First-principles data

- a-In–Ga–Zn–O with cation ratio In:Ga:Zn = 3:2:1, Ga atom (neighbours O at 1.80, 1.83 and 1.90 Å; nearest metal In at 2.95 Å; 2.37 Å from the defect) with the most spin in its sphere at an O vacancy (charge +1; the missing O was bonded to 1 In, 1 Ga and 1 Zn; nearest metals Zn at 2.1 Å, In at 2.4 Å, Ga at 2.4 Å, Ga at 2.6 Å and Zn at 3.2 Å): LAK on r2SCAN geometries (remark: a learned potential made the glass; this form is never the stable one in HSE06) integrated s spin density within the atom's PAW sphere 0.066 electrons, spin-up minus spin-down p occupancy of the atom's PAW sphere 0.091 electrons, d spin density integrated over the atom's PAW sphere 0.013 electrons
- amorphous Ga-Zn mixed oxide with a molar Ga-to-Zn ratio of 1:1, Zn atom (neighbours O at 1.98, 1.99, 2.04 and 2.07 Å; nearest metal Ga at 2.87 Å; 4.38 Å from the defect) at an O vacancy holding one H (charge 0; as H on metal; the missing O was bonded to 2 Ga and 2 Zn; nearest metals Ga at 1.8 Å, Ga at 1.8 Å, Zn at 2.3 Å, Zn at 2.3 Å and Zn at 3.5 Å): LAK on r2SCAN geometries (remark: a learned potential made the glass; this form is never the stable one in HSE06) integrated s spin density within the atom's PAW sphere 0.003 electrons, spin-up minus spin-down p occupancy of the atom's PAW sphere 0.000 electrons, d spin density integrated over the atom's PAW sphere 0.001 electrons
- a-In–Ga–Zn–O with cation ratio In:Ga:Zn = 1:3:2, Zn atom (neighbours O at 1.92, 1.94 and 2.09 Å; H at 1.66 Å; nearest metal Ga at 2.80 Å; 1.66 Å from the defect) at an O vacancy holding one H (charge 0; as H on metal; the missing O was bonded to 2 Ga and 1 Zn; nearest metals Ga at 1.7 Å, Ga at 1.8 Å, Zn at 2.0 Å, Ga at 3.5 Å and Zn at 3.6 Å): LAK on r2SCAN geometries (remark: a learned potential made the glass; this form is never the stable one in HSE06) integrated s spin density within the atom's PAW sphere 0.003 electrons, spin-up minus spin-down p occupancy of the atom's PAW sphere 0.008 electrons, d spin density integrated over the atom's PAW sphere 0.016 electrons
- a-In–Ga–Zn–O with cation ratio In:Ga:Zn = 1:1:2, Zn atom (neighbours O at 1.90, 1.98, 1.98 and 2.05 Å; nearest metal Zn at 2.93 Å; 2.38 Å from the defect) at interstitial H (charge 0; as H on metal; nearest metals Zn at 1.8 Å, Zn at 2.4 Å, Zn at 2.4 Å, Zn at 2.7 Å and Zn at 3.1 Å): LAK on r2SCAN geometries (remark: a learned potential made the glass; this form is never the stable one in HSE06) integrated s spin density within the atom's PAW sphere -0.003 electrons, spin-up minus spin-down p occupancy of the atom's PAW sphere -0.003 electrons, d spin density integrated over the atom's PAW sphere 0.013 electrons
- amorphous InGaZnO4 with a low mass density of 5.53 g cm⁻³, Ga atom (neighbours O at 1.80, 1.81 and 1.91 Å; nearest metal Zn at 2.76 Å; 1.65 Å from the defect) with the most spin in its sphere at an O vacancy (charge +1; the missing O was bonded to 1 Ga and 2 Zn; nearest metals Ga at 1.6 Å, Zn at 1.9 Å, Ga at 3.0 Å, Zn at 3.2 Å and Ga at 3.7 Å): r²SCAN (remark: a learned potential made the glass; this form is never the stable one in HSE06) integrated s spin density within the atom's PAW sphere 0.067 electrons, spin-up minus spin-down p occupancy of the atom's PAW sphere 0.092 electrons, d spin density integrated over the atom's PAW sphere 0.011 electrons
- a-In–Ga–Zn–O with cation ratio In:Ga:Zn = 1:2:1, Ga atom (neighbours O at 1.82, 1.83 and 1.84 Å; nearest metal Zn at 2.79 Å; 1.87 Å from the defect) with the most spin in its sphere at an O vacancy (charge +1; the missing O was bonded to 1 In, 2 Ga and 1 Zn; nearest metals Ga at 1.9 Å, Zn at 2.0 Å, In at 2.3 Å, Ga at 2.5 Å and Ga at 3.1 Å): LAK on r2SCAN geometries (remark: a learned potential made the glass; this form is never the stable one in HSE06) integrated s spin density within the atom's PAW sphere 0.039 electrons, spin-up minus spin-down p occupancy of the atom's PAW sphere 0.060 electrons, d spin density integrated over the atom's PAW sphere 0.016 electrons
- a-In–Ga–Zn–O with cation ratio In:Ga:Zn = 2:2:1, Zn atom (neighbours O at 1.99, 2.02, 2.03 and 2.07 Å; H at 2.06 Å; nearest metal Zn at 2.92 Å; 2.06 Å from the defect) at interstitial H (charge 0; as H on metal; nearest metals Zn at 2.0 Å, Zn at 2.1 Å, Ga at 2.8 Å, Zn at 2.9 Å and Ga at 3.0 Å): LAK on r2SCAN geometries (remark: a learned potential made the glass; this form is never the stable one in HSE06) integrated s spin density within the atom's PAW sphere -0.004 electrons, spin-up minus spin-down p occupancy of the atom's PAW sphere 0.004 electrons, d spin density integrated over the atom's PAW sphere 0.024 electrons
- a-In–Ga–Zn–O with cation ratio In:Ga:Zn = 2:3:1, O atom (neighbours Zn at 1.98 Å (which has 4 O), In at 2.01 Å (3 O), In at 2.11 Å (5 O); 3.01 Å from the defect) at an O vacancy (charge +1; the missing O was bonded to 3 In; nearest metals In at 1.7 Å, In at 2.2 Å, In at 2.3 Å, Ga at 3.1 Å and Zn at 3.4 Å): LAK on r2SCAN geometries (remark: a learned potential made the glass; this form is never the stable one in HSE06) integrated s spin density within the atom's PAW sphere 0.005 electrons, spin-up minus spin-down p occupancy of the atom's PAW sphere 0.044 electrons
- amorphous In-Zn oxide (In:Zn = 1:5), In atom (neighbours O at 2.05, 2.06, 2.10, 2.22 and 2.42 Å; nearest metal Zn at 2.92 Å; 4.22 Å from the defect) at interstitial H (charge 0; as H on metal; nearest metals Zn at 1.7 Å, Zn at 1.7 Å, Zn at 2.4 Å, Zn at 2.5 Å and Zn at 2.9 Å): HSE06 on r2SCAN geometries (remark: a learned potential made the glass; the structure isn't a minimum in HSE06; this form is never the stable one in HSE06) integrated s spin density within the atom's PAW sphere -0.001 electrons, spin-up minus spin-down p occupancy of the atom's PAW sphere 0.001 electrons, d spin density integrated over the atom's PAW sphere 0.001 electrons
- amorphous In-Ga-Zn oxide (In:Ga:Zn = 4:2:3), In atom (neighbours O at 2.14, 2.16, 2.17, 2.21, 2.24 and 2.33 Å; nearest metal Zn at 3.15 Å; 2.84 Å from the defect) at interstitial H (charge 0; as H on metal; nearest metals Zn at 1.8 Å, Ga at 2.6 Å, Zn at 2.8 Å, In at 2.8 Å and In at 3.1 Å): LAK on r2SCAN geometries (remark: a learned potential made the glass; the structure isn't a minimum in HSE06; this form is never the stable one in HSE06) integrated s spin density within the atom's PAW sphere -0.002 electrons, spin-up minus spin-down p occupancy of the atom's PAW sphere -0.003 electrons, d spin density integrated over the atom's PAW sphere 0.000 electrons
- amorphous In-Zn mixed oxide with a molar In-to-Zn ratio of 1:3, Zn atom (neighbours O at 1.90, 1.95 and 2.03 Å; nearest metal Zn at 2.66 Å; 2.04 Å from the defect) at an O vacancy (charge +1; the missing O was bonded to 1 In and 3 Zn; nearest metals Zn at 2.0 Å, Zn at 2.2 Å, In at 2.4 Å, Zn at 2.8 Å and Zn at 3.4 Å): LAK on r2SCAN geometries (remark: a learned potential made the glass; it may ionize in a larger cell; this form is never the stable one in HSE06) integrated s spin density within the atom's PAW sphere 0.022 electrons, spin-up minus spin-down p occupancy of the atom's PAW sphere 0.024 electrons, d spin density integrated over the atom's PAW sphere 0.029 electrons
- a-In–Ga–Zn–O with cation ratio In:Ga:Zn = 1:3:6, O atom (neighbours Ga at 1.82 Å (which has 3 O), Zn at 1.97 Å (5 O), In at 2.04 Å (5 O); 3.41 Å from the defect) at an O vacancy holding one H (charge 0; as H on metal; the missing O was bonded to 1 In, 2 Ga and 1 Zn; nearest metals Ga at 1.7 Å, Ga at 1.9 Å, Zn at 1.9 Å, In at 2.6 Å and Ga at 3.2 Å): LAK on r2SCAN geometries (remark: a learned potential made the glass; this form is never the stable one in HSE06) integrated s spin density within the atom's PAW sphere 0.003 electrons, spin-up minus spin-down p occupancy of the atom's PAW sphere 0.060 electrons
- a-Ga2O3, H atom (neighbours Ga at 1.61 Å (which has 3 O), Ga at 2.16 Å (3 O); nearest O at 2.60 and 2.69 Å) at an O vacancy holding one H (charge 0; as H on metal; the missing O was bonded to 3 Ga; nearest metals Ga at 1.8 Å, Ga at 1.9 Å, Ga at 2.1 Å, Ga at 3.1 Å and Ga at 3.3 Å): r²SCAN (remark: a learned potential made the glass; this form is never the stable one in HSE06) integrated s spin density within the atom's PAW sphere 0.028 electrons
- a-In–Ga–Zn–O with cation ratio In:Ga:Zn = 1:1:4, O atom (neighbours Zn at 2.01 Å (which has 4 O), Zn at 2.03 Å (4 O), Zn at 2.03 Å (4 O), Zn at 2.04 Å (4 O); 1.97 Å from the defect) at an O vacancy (charge +1; the missing O was bonded to 4 Zn; nearest metals Zn at 1.8 Å, Zn at 1.9 Å, Zn at 2.0 Å, Zn at 3.0 Å and Zn at 3.3 Å): r²SCAN (remark: a learned potential made the glass; it may ionize in a larger cell; this form is never the stable one in HSE06) integrated s spin density within the atom's PAW sphere 0.006 electrons, spin-up minus spin-down p occupancy of the atom's PAW sphere 0.022 electrons
- amorphous Ga-Zn mixed oxide with a molar Ga-to-Zn ratio of 5:1, H atom (neighbours Ga at 1.56 Å (which has 3 O), Zn at 1.98 Å (4 O), Zn at 2.03 Å (4 O); nearest O at 2.36 and 2.45 Å) at an O vacancy holding one H (charge 0; as H on metal; the missing O was bonded to 2 Ga and 2 Zn; nearest metals Zn at 1.8 Å, Ga at 1.9 Å, Zn at 2.2 Å, Ga at 2.3 Å and Ga at 3.2 Å): LAK on r2SCAN geometries (remark: a learned potential made the glass; this form is never the stable one in HSE06) integrated s spin density within the atom's PAW sphere 0.003 electrons
- amorphous Ga-Zn oxide (Ga:Zn = 1:5), Ga atom (neighbours O at 1.80, 1.83, 1.84 and 1.89 Å; nearest metal Zn at 2.69 Å; 7.51 Å from the defect) at an O vacancy holding one H (charge 0; as H on metal; the missing O was bonded to 1 Ga and 3 Zn; nearest metals Ga at 1.7 Å, Zn at 2.2 Å, Zn at 2.3 Å, Zn at 2.7 Å and Zn at 3.3 Å): HSE06 on r2SCAN geometries (remark: a learned potential made the glass; it may ionize in a larger cell; this form is never the stable one in HSE06) integrated s spin density within the atom's PAW sphere 0.002 electrons, spin-up minus spin-down p occupancy of the atom's PAW sphere 0.003 electrons, d spin density integrated over the atom's PAW sphere 0.000 electrons
- a-In–Ga–Zn–O with cation ratio In:Ga:Zn = 4:1:1, O atom (neighbours Zn at 2.05 Å (which has 4 O), Zn at 2.08 Å (4 O), In at 2.17 Å (3 O), In at 2.22 Å (6 O); 3.12 Å from the defect) at an O vacancy (charge +1; the missing O was bonded to 2 In and 1 Ga; nearest metals In at 1.5 Å, Ga at 2.6 Å, In at 2.7 Å, Zn at 3.2 Å and In at 4.7 Å): r²SCAN (remark: a learned potential made the glass; this form is never the stable one in HSE06) integrated s spin density within the atom's PAW sphere 0.005 electrons, spin-up minus spin-down p occupancy of the atom's PAW sphere 0.059 electrons
- a-In–Ga–Zn–O with cation ratio In:Ga:Zn = 3:1:2, Zn atom (neighbours O at 1.83, 1.89 and 2.00 Å; H at 1.69 Å; nearest metal Zn at 2.65 Å; 1.69 Å from the defect) at an O vacancy holding two H (charge +1; as two H on metals; the missing O was bonded to 2 In, 1 Ga and 1 Zn; nearest metals In at 2.1 Å, In at 2.1 Å, Ga at 2.3 Å, Zn at 2.8 Å and Ga at 3.3 Å): LAK on r2SCAN geometries (remark: a learned potential made the glass; this form is never the stable one in HSE06) integrated s spin density within the atom's PAW sphere -0.015 electrons, spin-up minus spin-down p occupancy of the atom's PAW sphere 0.015 electrons, d spin density integrated over the atom's PAW sphere 0.096 electrons
- a-In–Ga–Zn–O with cation ratio In:Ga:Zn = 5:1:3, In atom (neighbours O at 2.05, 2.13, 2.13, 2.14 and 2.33 Å; nearest metal Zn at 2.89 Å; 2.25 Å from the defect) at an O vacancy (charge +1; the missing O was bonded to 3 In and 1 Zn; nearest metals Zn at 1.9 Å, In at 2.1 Å, In at 2.2 Å, In at 2.8 Å and Zn at 3.0 Å): r²SCAN (remark: a learned potential made the glass; it may ionize in a larger cell; this form is never the stable one in HSE06) integrated s spin density within the atom's PAW sphere 0.005 electrons, spin-up minus spin-down p occupancy of the atom's PAW sphere 0.002 electrons, d spin density integrated over the atom's PAW sphere 0.002 electrons
- amorphous In-Ga mixed oxide with a molar In-to-Ga ratio of 1:1, In atom (neighbours O at 2.14, 2.14, 2.16, 2.17, 2.23 and 2.28 Å; nearest metal In at 3.25 Å; 4.87 Å from the defect) at an O vacancy holding two H (charge +1; as H2; the missing O was bonded to 3 Ga; nearest metals Ga at 1.8 Å, Ga at 2.2 Å, Ga at 2.3 Å, Ga at 3.3 Å and In at 3.4 Å): LAK on r2SCAN geometries (remark: a learned potential made the glass; it may ionize in a larger cell; this form is never the stable one in HSE06) integrated s spin density within the atom's PAW sphere 0.007 electrons, spin-up minus spin-down p occupancy of the atom's PAW sphere 0.004 electrons, d spin density integrated over the atom's PAW sphere 0.001 electrons
- a-In–Ga–Zn–O with cation ratio In:Ga:Zn = 5:1:6, In atom (neighbours O at 2.07, 2.07, 2.13, 2.20 and 2.31 Å; nearest metal Ga at 3.21 Å; 3.05 Å from the defect) at interstitial H (charge 0; as H on metal; nearest metals Zn at 1.7 Å, Zn at 1.8 Å, Ga at 2.9 Å, In at 3.0 Å and Zn at 3.1 Å): r²SCAN (remark: a learned potential made the glass; the structure isn't a minimum in HSE06; this form is never the stable one in HSE06) integrated s spin density within the atom's PAW sphere -0.002 electrons, spin-up minus spin-down p occupancy of the atom's PAW sphere -0.002 electrons, d spin density integrated over the atom's PAW sphere 0.000 electrons
- amorphous In-Zn oxide (In:Zn = 1:2), In atom (neighbours O at 2.08, 2.12, 2.18 and 2.27 Å; nearest metal Zn at 2.93 Å; 2.02 Å from the defect) with the most spin in its sphere at an O vacancy (charge +1; the missing O was bonded to 1 In and 2 Zn; nearest metals Zn at 1.9 Å, In at 2.0 Å, Zn at 2.9 Å, Zn at 3.3 Å and Zn at 3.4 Å): LAK on r2SCAN geometries (remark: a learned potential made the glass; it may ionize in a larger cell; this form is never the stable one in HSE06) integrated s spin density within the atom's PAW sphere 0.085 electrons, spin-up minus spin-down p occupancy of the atom's PAW sphere 0.050 electrons, d spin density integrated over the atom's PAW sphere 0.009 electrons
- amorphous Ga-Zn mixed oxide with a molar Ga-to-Zn ratio of 2:1, O atom (neighbours Ga at 1.87 Å (which has 3 O), Ga at 1.95 Å (5 O), Zn at 2.10 Å (4 O), Ga at 2.20 Å (5 O); 2.94 Å from the defect) at an O vacancy (charge +1; the missing O was bonded to 2 Ga and 2 Zn; nearest metals Ga at 1.8 Å, Ga at 2.0 Å, Zn at 2.5 Å, Zn at 2.5 Å and Zn at 2.8 Å): LAK on r2SCAN geometries (remark: a learned potential made the glass; this form is never the stable one in HSE06) integrated s spin density within the atom's PAW sphere 0.006 electrons, spin-up minus spin-down p occupancy of the atom's PAW sphere 0.051 electrons
- amorphous In-Zn mixed oxide with a molar In-to-Zn ratio of 1:1, In atom (neighbours O at 2.10, 2.11, 2.12, 2.13 and 2.16 Å; H at 2.09 Å; nearest metal Zn at 3.10 Å; 2.09 Å from the defect) at interstitial H (charge 0; as H on metal; nearest metals Zn at 1.7 Å, In at 2.1 Å, Zn at 2.4 Å, Zn at 2.9 Å and In at 3.0 Å): HSE06 on r2SCAN geometries (remark: a learned potential made the glass; the structure isn't a minimum in HSE06; this form is never the stable one in HSE06) integrated s spin density within the atom's PAW sphere -0.009 electrons, spin-up minus spin-down p occupancy of the atom's PAW sphere 0.000 electrons, d spin density integrated over the atom's PAW sphere 0.016 electrons